VNbO4 (I-4m2, #119)
functional: AM05
D(E) averaged from about 0.2 eV below to about 0.2 eV above EF: 0.584 states/eV per atom
spin polarization near the Fermi level: 90.06 %
largest on-site spin moment: 1.663 μB

VWC (Pmn21), +1.6% uniaxial strain along [100], other dimensions held
functional: RPBE
D(E) averaged from about 0.2 eV below to about 0.2 eV above EF: 0.545 states/eV per atom

CoNiSn2 (Pmm2, #25)
functional: PBE
D(E) averaged from about 0.2 eV below to about 0.2 eV above EF: 0.571 states/eV per atom
Fermi velocity averaged over the Fermi surface: 3.026 10⁵ m/s
spin polarization near the Fermi level: -52.01 %
largest on-site spin moment: 0.525 μB

TaMo4CN4 (P-6m2, #187)
functional: PBE
D(E) averaged from about 0.2 eV below to about 0.2 eV above EF: 0.421 states/eV per atom

Sr2PdZnO4 (P4/mmm, #123)
functional: PBEsol
remark: doubtful
D(E) averaged from about 0.2 eV below to about 0.2 eV above EF: 0.223 states/eV per atom

LaNbCoAu (Amm2, #38)
functional: r2SCAN
D(E) averaged from about 0.2 eV below to about 0.2 eV above EF: 0.779 states/eV per atom
Fermi velocity averaged over the Fermi surface: 3.309 10⁵ m/s

Ta2CrN3 (P-62m), at 12 GPa
functional: LAK
D(E) averaged from about 0.2 eV below to about 0.2 eV above EF: 0.218 states/eV per atom
spin polarization near the Fermi level: 54.96 %
largest on-site spin moment: 2.113 μB

RhPtO4 (Cmmm, #65), under uniaxial strain of -0.75% in the [010] direction
functional: LDA
remark: doubtful: the average over energy may be far from the value at the Fermi level itself, and can even change the other way
D(E) averaged from about 0.2 eV below to about 0.2 eV above EF: 0.670 states/eV per atom

Fe2PtCo (Pmmm, #47)
functional: r2SCAN
D(E) averaged from about 0.2 eV below to about 0.2 eV above EF: 0.835 states/eV per atom
Fermi velocity averaged over the Fermi surface: 3.535 10⁵ m/s
spin polarization near the Fermi level: -67.52 %
largest on-site spin moment: 3.003 μB

L21 TiCo2Mn, under +2.4% shear between [110] and [001]
functional: LDA
D(E) averaged from about 0.2 eV below to about 0.2 eV above EF: 0.481 states/eV per atom
Fermi velocity averaged over the Fermi surface: 2.974 10⁵ m/s
spin polarization near the Fermi level: 64.32 %
largest on-site spin moment: 3.380 μB

RuCoVSi6 (P3m1)
functional: optB86b-vdW
D(E) averaged from about 0.2 eV below to about 0.2 eV above EF: 0.518 states/eV per atom

Ni2SO (P4/mmm, #123)
functional: r2SCAN
remark: doubtful
D(E) averaged from about 0.2 eV below to about 0.2 eV above EF: 0.746 states/eV per atom
Fermi velocity averaged over the Fermi surface: 4.960 10⁵ m/s

CoCu (P4/nmm, #129)
functional: PBE
D(E) averaged from about 0.2 eV below to about 0.2 eV above EF: 0.911 states/eV per atom
Fermi velocity averaged over the Fermi surface: 3.166 10⁵ m/s
spin polarization near the Fermi level: -58.51 %
largest on-site spin moment: 1.510 μB

Ni2BiBr (R-3m), at 2 GPa
functional: LDA
D(E) averaged from about 0.2 eV below to about 0.2 eV above EF: 0.618 states/eV per atom
Fermi velocity averaged over the Fermi surface: 3.895 10⁵ m/s

ordered ZrS1.5Te0.5 (P3m1, #156)
functional: rev-vdW-DF2
D(E) averaged from about 0.2 eV below to about 0.2 eV above EF: 0.540 states/eV per atom

Pt2PdNiSi4 (Pm)
functional: SCAN
D(E) averaged from about 0.2 eV below to about 0.2 eV above EF: 0.245 states/eV per atom

Sc2AgCu (P4mm, #99)
functional: revTPSS
D(E) averaged from about 0.2 eV below to about 0.2 eV above EF: 1.310 states/eV per atom
Fermi velocity averaged over the Fermi surface: 1.706 10⁵ m/s

ordered Sn0.5Ge0.125Si0.375 (Pm, #6), -3% strain along the [010] axis, no transverse cell relaxation
functional: PBE
D(E) averaged from about 0.2 eV below to about 0.2 eV above EF: 0.094 states/eV per atom
strain-induced change in total energy: 7.814 meV atom⁻¹
uniaxial stress σ (positive in tension): -2.856 GPa

ordered Zr0.25Ti0.75Si (Pm, #6), ε_biax = +1.5% in the (001) plane, all other strains zero
functional: LDA
D(E) averaged from about 0.2 eV below to about 0.2 eV above EF: 0.316 states/eV per atom

Ti2MnFe (P4/mmm, #123), +1.5% equibiaxial strain in (001)
functional: LDA (VWN)
D(E) averaged from about 0.2 eV below to about 0.2 eV above EF: 0.797 states/eV per atom
Fermi velocity averaged over the Fermi surface: 3.242 10⁵ m/s
spin polarization near the Fermi level: -21.01 %
largest on-site spin moment: 0.454 μB

WCu (P4/nmm)
functional: SCAN
D(E) averaged from about 0.2 eV below to about 0.2 eV above EF: 0.455 states/eV per atom
Fermi velocity averaged over the Fermi surface: 4.400 10⁵ m/s

PdNi3Si4 (Pm, #6), ε_biax = +2.25% in the (100) plane, all other strains zero
functional: PBE
D(E) averaged from about 0.2 eV below to about 0.2 eV above EF: 0.316 states/eV per atom
strain-induced change in total energy: 13.75 meV atom⁻¹
avg. in-plane stress (+ = tension): 7.229 GPa

NbTe2, sheet
functional: r2SCAN
D(E) averaged from about 0.2 eV below to about 0.2 eV above EF: 0.716 states/eV per atom

WSiC2 (P3m1), +4.5% shear strain between [11-20] and [1-100]
functional: PW91
D(E) averaged from about 0.2 eV below to about 0.2 eV above EF: 0.374 states/eV per atom